{"compound": "ScTe (scandium monotelluride)", "space_group": "P-6m2, no. 187", "method": "r2SCAN+rVV10", "theoretical energy band gap [eV]": 0.00}